InGaZnO4 quenched into the amorphous state at 270 K ps⁻¹, O atom (bonded to 1 In, 1 Ga and 1 Zn; to 2 In, 1 Ga and 1 Zn without the defect; 3.21 Å from the defect) at interstitial H (charge +1; as a hydroxyl; nearest metals Zn at 2.6 Å, Zn at 2.6 Å, Zn at 2.7 Å, In at 2.9 Å and Ga at 3.1 Å)
functional: LAK on r2SCAN geometries
remark: such values missed their lab check; a learned potential made the glass
nuclear quadrupole coupling constant C_Q of ¹⁷O: 2.75 MHz

the reaction Al(CH3)Cl2* → Al(CH3)Cl* + Cl* on Al-terminated Al3Ta(110)
functional: harmonic transition-state theory on RPBE//rev-vdW-DF2
decadic logarithm of the forward rate coefficient in s⁻¹ at 200 °C: 8.7
decadic logarithm of the forward rate coefficient in s⁻¹ at 300 °C: 9.5
decadic logarithm of the forward rate coefficient in s⁻¹ at 400 °C: 10.0
log10 of the reverse rate constant in s⁻¹ at 300 °C, per site at unit coverages: 12.3
log10 of the fraction of gas-phase collisions with the surface that lead to reaction at 300 °C: 0.0

a-InZnO (In:Zn = 1:1), Zn atom (neighbours O at 1.90, 1.97, 1.99 and 2.20 Å; nearest metal Zn at 2.91 Å; 2.77 Å from the defect) at an O vacancy (charge +2; the missing O was bonded to 2 In and 1 Zn; nearest metals In at 2.0 Å, In at 2.1 Å, Zn at 2.8 Å, Zn at 3.3 Å and Zn at 3.5 Å)
functional: HSE06 ΔSCF on r2SCAN geometries
remark: not checked against measurements; a learned potential made the glass; without the cell's charged background, about 0.2 eV higher per unit of positive charge
EB(Zn 2p) − ⟨EB(Zn 2p, defect-free film)⟩: 0.29 eV

a-SiO2 surface, OH coverage 4.1 nm⁻², etch step (*O)3Si(OH) + HCl(g) + H2O(g) → (*O)3SiCl + H2O(g) + H2O(g) (HCl replacing OH, with H2O as the proton's relay), reactant-state bonds at one Si centre: r(Si–O) = 1.59/1.61/1.64/1.65 Å, cell area = 1.45 nm²
functional: RPBE//r2SCAN+rVV10
remark: not checked against measurements; one patch of a glass that a learned potential made; one site of one small amorphous model; the surface is metastable, as it has a lower form
E_rxn, isolated reactants to isolated products: 0.48 eV
reaction energy ΔE = E(separated products) − E(separated reactants), best site found: 0.35 eV
reaction energy from the separated reactants to the adsorbed products, before desorption: 0.48 eV
energy required to desorb both product molecules into the gas phase: 0.00 eV